Calculated properties

[r²SCAN] defect chalcopyrite Ga2HgTe4 [I-4, no. 82], (110)-oriented surface (remark: may be polar): surface energy = 0.37 J/m²
[r2SCANh] BaZr6O13 [P-1]: calculated band gap = 5.33 eV
[G0W0@r2SCAN] AsBi3Te6 [R3m, no. 160]: calculated excess of the least direct gap over the band gap by G0W0, before the exciton = 0.00 eV
[r²SCAN] SbSe2 [C2/m, no. 12]: density = 5.35 g/cm³, energy above competing phases = 0 meV/atom, cohesive energy = 2.77 eV/atom
[r²SCAN] AlGaTe3 [Cc, no. 9]: formation energy = -0.47 eV per atom
[HSE06, on the structure from r2SCAN+U] ZnMn2O4 [I41/amd]: electronic permittivity = 4.52
[r²SCAN] YCo3Ni2 [P6/mmm], (21-30) surface: surface energy = 2.05 J/m²
[r²SCAN] Rh2Th5 [C2/c, no. 15]: phonon-limited resistivity at 300 K along the best direction = 110.74 μΩ cm
[an optimally tuned hybrid (PBE-based)] O9Sc2Te3 [P2_1/c, no. 14]: tuned share of exact exchange at short range = 26.8 %, spread of the Wannier function that it's tuned on = 1.00 Å²
[HSE] bridgmanite (MgO3Si) [Pnma, no. 62]: calculated least direct gap = 8.04 eV [measured: MgO3Si (enstatite, Pbca): band gap 8.8 eV (300 K, normal-incidence specular reflectance)]
[r2SCAN+DMFT at 600 K with a fixed double counting] AlFe2 [P-3m1, no. 164]: resistivity's change with a tenth of the assumed scattering rate = 9 %, paramagnet's power factor at 600 K by DMFT = 0.1 μW/(cm K²), paramagnet's electronic thermal conductivity at 600 K by DMFT = 12.9 W/(m K)
[HSE] HgLi2Se4Si [I-42m, no. 121]: calculated least direct gap = 2.31 eV, density = 4.83 g/cm³, energy above competing phases = -7 meV/atom